Computed values

[r²SCAN+rVV10] a-HfSiO₄, reaction Si-O + H2S → Si-SH + H-O of one molecule with one Si-O bond, single 1.61 Å Si–O bond, a low-TS, low-product choice, attacked Si linked to 4 O, leaving O linked to 1 Si and 1 Hf at an angle of 137° to the bond (remark: barely checked against measurements; a learned potential made the glass; other bonds change too; probably about 0.2 eV too low, to judge by coupled cluster on molecules; the search is unsure in glasses with a metal; the highest of 2 saddles; includes the molecule's move from another atom, where it may react more easily; the attacked bond doesn't fully break; a higher saddle may lie on the way): barrier to reaction from the molecule's energetically most favourable state beside the bond = 0.58 eV
[HSE06] H_i near the interfaces of ZrO₂ with a SiO₂ interlayer on Si(001), first SiO₂/ZrO₂ interface (no. 2), 2.4 Å into the amorphous ZrO₂, 1 O bonding in the +1 charge state, 2 Zr bonding in the -1 charge state (remark: one site in one model): net magnetic moment (spin only) in charge state -1 = 0.00 μ_B, nearest-neighbor distance of the H atom, to Zr, charge state -1 = 2.021 Å, intrinsic atomic orbital charge, H atom, q = -1 = -0.34 e
[r2SCAN] cubic AlSb in F4̄3m, [100] tensile deformation with full transverse and shear relaxation: elastic strain energy per atom under a tensile strain of 30% = 494.9 meV per atom, elastic strain energy per atom under a tensile strain of 32.5% = 563.5 meV per atom, elastic strain energy per atom under a tensile strain of 33.8% = 597.1 meV per atom, elastic strain energy per atom under a tensile strain of 35% = 629.3 meV per atom
[HISS] La_Hf near the a-HfO₂/a-InGaZn₄O₇ interface, at a depth of 0.8 Å in amorphous HfO₂ from interface 1, 5-fold coordinated by O (remark: one site in one model; a metastable level in HSE06; involves a charge at which the stack's own anions bond to each other; the same calculation in HSE06 missed its lab check): (+1/0) charge transition level above the a-InGaZn₄O₇ VBM = 3.01 eV
[ωB97M-V/C-PCM//B3LYP-D4] Si–N bond cleavage by aqueous H₂PO₄⁻ in the silicon nitride cluster model Si(OH)F₂-NHSiH₃, with 3 extra explicit water molecules and 1 M etchant, via an associative route (remark: this method missed its lab check; ωB97M-V's Si-N barriers are far below those from measured etch rates): free energy of activation ΔG_act (25 °C, max. rise from reactants or any prior minimum) = 26.7 kJ/mol, per-bond log10 TST rate (rate in s⁻¹) for 1 M etchant at T = 25 °C = 8.1
[LAK on r²SCAN geometries] amorphous oxide with a metal composition of In:Ga:Zn = 3:1:1, O atom (neighbours Zn at 1.89 Å (which has 4 O), Zn at 1.94 Å (3 O), In at 2.05 Å (4 O); 2.42 Å from the defect) at an O vacancy holding one H (charge +1; as H on metal; the missing O was bonded to 2 In and 2 Zn; nearest metals Zn at 1.9 Å, Zn at 1.9 Å, In at 2.1 Å, In at 2.5 Å and Zn at 3.7 Å) (remark: such values missed their lab check; a learned potential made the glass): C_Q(¹⁷O) = 4.91 MHz, asymmetry parameter of the nuclear quadrupole interaction = 0.72
[r²SCAN on r²SCAN+rVV10 geometries] dehydrated a-SiO₂ surface carrying free OH groups (1.4 per nm²) alongside strained, exposed Si atoms, C atom (bonded to 3 H and C; one of 3 alike) of intact adsorbed (3-aminopropyl)triethoxysilane, surface coverage 0.69 nm⁻² (remark: one small patch, and a learned potential made the glass; the surface is metastable, as it has a lower form): initial-state Bader charge of C (no core hole) = 0.06 e, atoms-in-molecules (AIM) charge on C with the core vacancy present and its charge counted = -1.11 e, screening electrons gained by the adsorbate with the core hole (Bader count, which overstates charge transfer) = 0.05, full span of initial-state C 1s XPS shifts within the set of like atoms (highest − lowest) = 0.50 eV
[RPBE on r²SCAN geometries] IrSi in Pnma, Cu migration by the vacancy mechanism, on Ir's site, paired with a vacancy of Ir, axes b < a < c (remark: not checked against measurements): impurity–vacancy binding energy (positive if attractive) = 0.03 eV
[HSE06 on r²SCAN geometries] amorphous In-Ga-Zn oxide (In:Ga:Zn = 1:3:2), Zn atom (bonded to 3 O; 3.19 Å from the defect) at an O vacancy (charge 0; the missing O was bonded to 2 In, 1 Ga and 1 Zn; nearest metals In at 1.8 Å, Zn at 1.9 Å, In at 2.3 Å, Zn at 3.2 Å and Ga at 3.2 Å) (remark: such values missed their lab check; a learned potential made the glass; includes a lasting rearrangement of the glass; the sign means little, as η is near 1): nuclear quadrupole coupling constant C_Q of ⁶⁷Zn = 49.3 MHz
[ωB97M-V//r²SCAN+rVV10] BCl₃/hydroxylated MgO(111) with 13.1 bridging OH nm⁻², intact molecule, surface coverage 1.09 nm^-2 (remark: not checked against measurements; a bond of the surface opens): adsorption energy E_ads (negative = exothermic) = -1.85 eV
[PBEsol on HSE06 geometries] hexagonal La2O3 in P-3m1, vanadium (V, which isn't a vacancy) on La's site, charge +1, spin 1/2, about Cs symmetry: net unpaired spin on all lanthanum atoms combined = 0.03 electrons, net unpaired spin on all oxygen atoms combined = 0.09 electrons, net unpaired spin on all vanadium atoms combined = 0.88 electrons
[r²SCAN molecular dynamics] hydroxylated monoclinic HfO2(001), with 7.6 bridging OH per nm², then modified (OH replaced by Cl: 1.9 per nm²), recoil ejection of HfCl from the surface, simulated at 0 K in a 1.06 nm² cell, one trajectory: HfCl (5 Hf-O bonds to the surface, Hf 2.25 Å below the highest atom) kicked as a whole along the outward normal with 20.37 eV, the departing fragment being the kicked atoms plus any ligands held on them, less any that have broken away (remark: may be off, as the trajectory didn't conserve energy well): normal-component kinetic energy of the leaving fragment at 301.93 fs = 2.12 eV
[harmonic transition-state theory on r²SCAN+rVV10//rev-vdW-DF2] reaction PtF6* → PtF5* + F* on Si-terminated PtSi(011) (axes b < a < c) precovered with 3.8 CH3 per nm², slab cell with a surface area of 1.58 nm² (remark: the same calculation in rev-vdW-DF2 missed its lab check on clean surfaces' barriers; any barrier to entering the layer is left out; no saddle, as the path falls straight to the products; may be too fast, as any rise to the separated fragments isn't counted; further bonds break past the saddle): common logarithm of the reaction probability per surface collision from the gas phase at 300 °C, layer blocking not included = 0.0
[RPBE//rev-vdW-DF2] the reaction Hf(CH2)(CH3)* → Hf(CH3)* + CH2* on Hf/N-terminated HfN(100): energy barrier for the surface reaction from the adsorbed initial state = 1.64 eV
[r²SCAN with HSE06 band edges] tetragonal InAlP₂ in P4̄m2, interstitial H, optimal growth conditions for doping, H at -0.71 eV on a chemical-potential scale where the pure element is 0 (remark: a lower state may be missing; not checked against measurements): formation energy at the VBM for charge state +1 = 0.85 eV, formation energy at the VBM for charge state -1 = 3.36 eV, defect formation energy at mid-gap = 1.98 eV
[LAK on r²SCAN geometries] amorphous oxide with a metal composition of In:Ga:Zn = 3:2:1, O atom (bonded to 2 In and 1 Zn; 3.25 Å from the defect) at interstitial H (charge -1; as a hydroxyl; nearest metals Ga at 2.4 Å, In at 2.8 Å, Zn at 2.9 Å, Zn at 3.0 Å and Ga at 3.6 Å) (remark: such values missed their lab check; a learned potential made the glass; it may ionize in a larger cell; metals trap two of the electrons, and in HSE06 such forms are almost never as stable as charge +1; includes a lasting rearrangement of the glass): C_Q(¹⁷O) = 5.37 MHz
[r2SCAN] amorphous In-Zn-O with In:Zn = 2:1, O atom (bonded to 2 In and 2 Zn; to 3 In and 2 Zn without the defect; 2.98 Å from the defect) at an O vacancy (charge 0; the missing O was bonded to 3 In; nearest metals In at 1.7 Å, In at 2.3 Å, In at 2.5 Å, In at 3.0 Å and In at 3.2 Å) (remark: not checked against measurements; a learned potential made the glass; the structure isn't a minimum in HSE06; with the core hole its sign may differ): O 1s BE shift (initial state only) vs. mean O BE of the defect-free film = -0.03 eV, O 1s binding energy shift in the initial-state approximation, relative to the same atom without the defect = -0.25 eV
[PBEsol on HSE06 geometries] wurtzite GaN, defect pair of Ca on the Ga site and Fe on the Ga site, charge +1, spin 5/2, about Cs symmetry, nucleus: Ga with 4 N at 1.91 to 1.96 Å, 3.23 Å from the atom with the most spin, mean of 2 alike (remark: the ground state is unsure; not a gapped ground state in this method): ⁶⁹Ga nuclear quadrupole coupling eQV_zz/h = -14.8 MHz, Voronoi atomic spin population ρ = 0.022 electrons
[ωB97M-V//r²SCAN+rVV10] clean InAs(110) surface, neutral Ga atom on In's site, in-plane supercell area 1.57 nm² (remark: r2SCAN+rVV10 missed its lab check): energy change on moving the atom from the sixth layer to the top layer = 0.00 eV, ΔE_seg(L6→L2), negative for favourable segregation = -0.01 eV, total-energy difference E_3rd layer − E_6th layer = -0.01 eV, fourth-layer segregation energy, referenced to the sixth layer, negative if favourable = -0.01 eV
[ωB97M-V/C-PCM//B3LYP-D4] Si-Si bond cleavage in SiF₃-Si(OH)₃ (a cluster model of silicon) by OH⁻ in aqueous solution, with 3 extra explicit water molecules and 1 M etchant, via an associative route (remark: this method missed its lab check): free energy of activation ΔG_act (25 °C, max. rise from reactants or any prior minimum) = 86.2 kJ/mol, per-bond log10 TST rate (rate in s⁻¹) for 1 M etchant at T = 25 °C = -2.3
[r²SCAN with semicore states] amorphous oxide with a metal composition of In:Ga:Zn = 2:3:1, In atom (bonded to 5 O at 2.08 to 2.25 Å), defect-free, melt-quenched sample 5 (remark: such values missed their lab check, which had only other elements; a learned potential made the glass): quadrupole coupling constant C_Q of ¹¹⁵In = -290 MHz
[r²SCAN+rVV10] free-standing (001) slab of monoclinic (P21/c) HfO₂ with 6 cation layers, dopants in the second cation layer: 2 Nd for Hf and 1 O vacancy in a bare 2×1 cell of 53 Å² (remark: this method missed its lab check; the doped film is only metastable with the dopants in the middle): E_seg relative to the middle of the film (negative means favorable) = -0.341 eV per Nd
[harmonic transition-state theory on optB88-vdW//rev-vdW-DF2] reaction Al(CH3CH(CH2)CH3)3* → Al(CH3CH(CH2)CH3)2* + CH3CH(CH2)CH3* on Al/Ni-terminated NiAl(110) precovered with 1.2 iPr-amd per nm², 1.64 nm² cell, iPr-amd: N,N'-diisopropylacetamidinate (remark: the same calculation in rev-vdW-DF2 missed its lab check on clean surfaces' barriers; it may split as it lands; getting through the layer probably has a higher barrier; may be too fast, as any rise to the separated fragments isn't counted): log10 k_fwd (s⁻¹) at 200 °C = 7.3, log10 k_fwd (s⁻¹) at 300 °C = 7.7, log10 k_fwd (s⁻¹) at 400 °C = 8.1
[r²SCAN+rVV10] zinc blende GaN with Mg on 12.5% of the cation sites and Mo on 4.17% of the cation sites, stress-free, one quasi-random Ga40Mg6Mo2N48 cell: mean Ga charge state from Bader partitioning, positive for electron loss = 1.64 e, mean Mg charge state from Bader partitioning, positive for electron loss = 1.69 e, mean Mo charge state from Bader partitioning, positive for electron loss = 2.24 e, mean N charge state from Bader partitioning, positive for electron loss = -1.67 e